Calculated properties

crystal & space group & system & measured & functional & remark & mean electron mass [electron masses] \\
\hline
CBr3F3Ge & C2/m & with the lattice vectors of CCl3F3Ge & - & r²SCAN+D3(BJ) & - & 1.41 \\
InAl5AsSb5 & P3m1 & - & - & r2SCAN & - & 0.11 \\
Na3AuS2 & R32 & with the lattice vectors of Ag3AuS2 & - & LDA & - & 0.49 \\
delafossite copper aluminum dioxide & R-3m & +1% [0001] uniaxial strain & - & mTASK & - & 0.71 \\
SnGeO3 & Cmcm & - & - & AM05 & - & 0.44 \\
RbTaCl6 & Cmme & under an applied pressure of 2.5 GPa & - & rVV10 & doubtful & 2.81 \\
RbMg4Sb3 & P4/mmm & +1% uniaxial strain along [001], other dimensions held & - & HSE06 & - & 0.36 \\
PbSrInSbO6 & F-43m & - & - & HSE06 & - & 0.26 \\
elemental phosphorus (P) & R-3m & - & P (black phosphorus, Cmce): electron mass = 0.103 m_e (single crystal, cyclotron mass, field perpendicular to bc plane, 1.3-3.2 meV, cyclotron resonance) & LDA & - & 0.45 \\
ordered Zn0.2Cd0.8Se0.4Te0.6 & Cm & - & - & r2SCAN & - & 0.09 \\
C20H16Br2 & P-1 & +1.6% biaxial (001) strain at constant perpendicular cell length & - & r²SCAN+D3(BJ) & doubtful & 1.62 \\
LiC2N3 & Cmcm & - & - & rVV10 & - & 1.07 \\
C4H5BrClN3 & P-1 & - & - & rVV10 & doubtful & 4.08 \\
MgGeZn4O6 & P3 & - & - & r2SCAN & - & 0.57 \\
ScHSSe & Cmc2_1 & - & - & r²SCAN+D3(BJ) & - & 1.01 \\
Cu2ZnSiSe2Te2 & C2 & - & - & PBEsol+U & - & 0.10 \\
InGa2Al3Sb6 & R3 & - & - & MS1 & - & 0.05 \\
PbZn4S2Te3 & Cm & - & - & PBEsol & doubtful & 0.41 \\
ordered Sn0.5Ge0.5S0.5Te0.5 & Pm & +1.5% [010] uniaxial strain & - & rev-vdW-DF2 & doubtful & 0.25 \\
CH6F6N3Sb & R-3m & - & - & rVV10 & - & 1.02 \\
C12O12Ru4S4 & I-43m & under an applied pressure of 1.5 GPa & - & HSE06 & - & 2.53 \\
C14H12N2O4 & P-1 & - & - & rVV10 & doubtful & 3.39 \\
Cd2Sn3O8 & C2/m & - & - & r2SCAN & - & 0.24 \\
zinc aluminate spinel & Fd-3m & biaxial ε∥ = +3.6%, (111) plane & - & PBEsol & - & 0.32 \\